Calculated properties

crystal & system & method & N-Si distance at the transition state (a bond that the reaction forms) [Å] & H-H distance at the transition state (a bond that the reaction forms) [Å] & N-H distance at the transition state (a bond that the reaction breaks) [Å] & Si-H distance at the transition state (a bond that the reaction breaks) [Å] & lower bound on the transition state's imaginary frequency [cm-1] \\
\hline
H:3C-SiC(001) (2×1 reconstruction) & reaction NH3(g) + H* → NH2* + H2(g) (exchange with a surface group; the two bonds swap partners) at a surface Si atom, 1.52 nm² surface cell & r2SCAN+rVV10 & 1.86 & 1.39 & 1.09 & 2.43 & 141 \\